First-principles data

With rSCAN, we obtain for SrZrO3 [Pnma, orthorhombic] (remark: doubtful: it includes the strain energy of another functional's geometry) a ΔE_f of -3.7 eV/atom. In experiments on it, the formation enthalpy is -1767.3 kJ/mol (298 K).

Calculations on NiRhAl2 [P4/mmm, tetragonal] with PET-OMat-S (machine-learned potential) yield a ΔE_f of -0.8 eV/atom.

Calculations on Na2ZnO2 [I4/mmm, tetragonal] with r2SCAN+D3(BJ) (remark: doubtful: it includes the strain energy of another functional's geometry) yield a ΔE_f of -1.5 eV/atom. As measured, Na2ZnO2 (phase not stated) has a formation enthalpy of -188 kcal/mol (298 K).

Calculations on ScPdSn [F-43m, cubic] with DFT-r2SCAN yield a ΔE_f of -0.9 eV/atom.

With SCAN, we obtain for MgHfIrGa [F-43m, cubic] a ΔE_f of -0.7 eV/atom.

Calculations on Ti2SiO6 [P-31m, trigonal] with DFT-r2SCAN yield a ΔE_f of -3.0 eV/atom.

With DFT-PBEsol, we obtain for Tl2HSCl [P4mm] a ΔE_f of -0.5 eV/atom.

Calculations on Lu3Se2SF3 [R32, rhombohedral] with PET-MAD-S 1.6+D3(BJ) (machine-learned potential) yield a ΔE_f of -3.1 eV/atom.

With PET-MAD-S 1.6 (machine-learned potential), we obtain for chalcopyrite AgInSe2 a ΔE_f of -0.5 eV/atom. In the lab, AgInSe2 (I-42d) shows a formation enthalpy of -241.8 kJ/mol.

Calculations on Ru5Ni [P4/mmm, tetragonal] with DFT-r2SCAN yield a ΔE_f of 0.2 eV/atom.

Calculations on Bi3ScSe3Te3 [R3m] with PET-MAD-S 1.6+D3(BJ) (machine-learned potential) yield a ΔE_f of -0.6 eV/atom.

Calculations on MgRuO4 [Pnc2, orthorhombic] with DFT (LDA) yield a ΔE_f of -1.8 eV/atom.

With rSCAN, we obtain for BeZn3S2Se2 [Amm2, orthorhombic] (remark: doubtful: it includes the strain energy of another functional's geometry) a ΔE_f of -0.9 eV/atom.

With DFT-PBEsol, we obtain for RaPdI6 [R-3m, rhombohedral] a ΔE_f of -0.9 eV/atom.

With DFT-r2SCAN, we obtain for IrCoCu2Al4 [Cmm2, orthorhombic] a ΔE_f of -0.5 eV/atom.

With DFT-r2SCAN, we obtain for Mo2PtAg [Pmm2, orthorhombic] a ΔE_f of 0.1 eV/atom.